gaseous N-methylmethanimine (MeNCH2), C atom (bonded to 3 H and N), isolated molecule | all-electron r²SCAN ΔSCF on r²SCAN+rVV10 geometries | C 1s binding energy shift relative to C bonded to 4 H in gas-phase CH4 0.75 eV
non-crystalline In-Zn oxide of metal composition In:Zn = 2:1, O atom (bonded to 3 In and 1 Zn; 2.47 Å from the defect) at an O vacancy with one H 3.3 Å away (charge -1; as H on metal; the missing O was bonded to 3 In and 1 Zn; the metals nearest to the vacant site are In at 1.8 Å, In at 1.9 Å, In at 2.0 Å, In at 3.4 Å and In at 3.5 Å) | HSE06 on r²SCAN geometries (remark: such values missed their lab check; a learned potential made the glass; metals trap two of the electrons, and in HSE06 such forms are almost never as stable as charge +1) | NQCC C_Q for ¹⁷O 3.69 MHz
sinoite (Si2N2O), P–C complex (P_Si–C_N), charge -1, spin 1/2, about C1 symmetry, nucleus: Si with 1 O at 1.63 Å and 3 N at 1.73 to 1.75 Å, 2.99 Å from the atom with the most spin | PBEsol on HSE06 geometries (remark: this charge is never the stable one) | Voronoi atomic spin population ρ 0.009 electrons
Cl diffusion along the coincidence interface of Mo(110) with N-terminated wurtzite AlN(000-1), near-coincidence 6:5 cell, rotated through 19.5°, AlN layer under 1.4% and -0.6% in-plane strain | DFT-PBEsol (remark: the same calculation in r2SCAN missed its lab check; an idealized interface) | segregation energy from the energetically most favorable site in bulk molybdenum (negative if exothermic) -2.47 eV
amorphous oxide with a metal composition of In:Ga:Zn = 5:1:6, O atom (neighbours Ga at 2.07 Å (which has 4 O), In at 2.16 Å (4 O), In at 2.18 Å (5 O), Zn at 2.18 Å (5 O); 2.15 Å from the defect) at an O vacancy (charge 0; the missing O was bonded to 2 In and 1 Ga; nearest metals In at 1.6 Å, Ga at 1.7 Å, In at 2.4 Å, Zn at 3.3 Å and In at 3.6 Å), 1 eV broadening, energies calibrated against the measured ZnO peak | LAK with a full core hole on r²SCAN geometries (remark: not checked against measurements; a learned potential made the glass; it may ionize in a larger cell) | O K-edge absorption cross section at the 1st of 4 peaks 0.97 Mb | σ_peak (O K-edge, 2nd of 4 peaks) 0.62 Mb | O K-edge XANES intensity at the top of peak 3 of 4 (as a cross section) 0.49 Mb | O K-edge absorption cross section at the 4th of 4 peaks 0.39 Mb
HfCp2Cl adsorbed on Si-terminated HfSi(210) (axes b < c < a) | RPBE//rev-vdW-DF2 (remark: the same calculation in rev-vdW-DF2 missed its lab check) | reaction energy to form it from solid hafnium and gaseous CH4, HCl and H2 10.10 eV
SiH2Cl2 on pristine rutile-type GeO2(110), molecular adsorption, coverage 0.93 nm⁻² | ωB97M-V//r²SCAN+rVV10 (remark: not checked against measurements; depends on the slab's thickness; at best metastable, as a reacted form is lower in r2SCAN+rVV10) | E_ads (negative for stable adsorption) -0.94 eV
(2×2)-O/Ru(0001) (0.25 ML, hcp hollow), C atom (bonded to 2 H, C and Zn; C-C 1.52 Å, C-Zn 1.95 Å) of intact adsorbed ZnEt2, surface coverage 0.57 nm⁻² | r²SCAN ΔSCF on r²SCAN+rVV10 geometries (remark: not checked against measurements; at best metastable, as a reacted form is lower) | core-level C 1s binding-energy shift (relative to C bonded to 2 H, C and Zn in gaseous ZnEt2, after adding the adsorbate-free surface's work function) -1.06 eV | initial-state part of the C 1s shift (relative to C bonded to 2 H, C and Zn in gaseous ZnEt2, after adding the adsorbate-free surface's work function) 0.87 eV | final-state (screening) part of the C 1s shift (relative to C bonded to 2 H, C and Zn in gaseous ZnEt2, after adding the adsorbate-free surface's work function) -1.93 eV
low-cristobalite SiO2(101) (single-silanol coverage: 4.9 nm⁻²), band of the Si-O stretch of OH bonded to La and Si (one mode per cell) at the reacting site after the step La-O-H* + Hf(NMe2)4 → La-O-Hf(NMe2)3* + HNMe2 (earlier: LaCp3 binds at O-H and loses Cp as CpH, then H2O replaces the grafted group's Cp with OH, releasing CpH (twice)), cell covering 1.6 square nanometres | rev-vdW-DF2 (remark: other bonds also changed, which the equation doesn't show; the product may have lower forms) | average length of the stretching bonds 1.669 Å
beta-Si3N4 (space group No. 176), substitutional Hf on the Si site, net charge -2 e | HSE06 (partly with r²SCAN force constants) + T-matrix (remark: not checked against measurements; the defect's scattering is probably a little low; a charged defect's resonance can depend on the cell's size; this method makes the pure crystal's conductivity far too high) | lowest resonant phonon-scattering frequency, sharp or broad, from the scattering phase shifts 3.1 THz
hydroxylated monoclinic HfO2(-111) surface (2.3 terminal OH/nm², 2.3 bridging OH/nm²), O atom (in C3NiO3; bonded to C; one of 3 alike) of the adsorbed product of the step Ni(CO)4 → Ni(CO)3* + CO, surface coverage 0.76 nm⁻² | r²SCAN+rVV10 (remark: the product may have lower forms) | bond length d(O-C) 1.14 Å | height relative to the topmost heavy atom of the surface before adsorption 2.1 Å
bare cubic TaN(100), distorted, C atom (bonded to H and 2 C, and to Ta of the surface) of intact adsorbed Pt(MeCp)Me3, coverage 0.65 per nm² | r²SCAN ΔSCF on r²SCAN+rVV10 geometries (remark: its lab check passed, but had no case like this; the thin slab distorts; the surface is metastable, as it has a lower form; partly dissociated, with a bond stretched by over 18%; the slab is probably too thin, so it may be 0.4 eV off) | C 1s binding energy (referenced to the Fermi level, calibrated to one measured line) 284.15 eV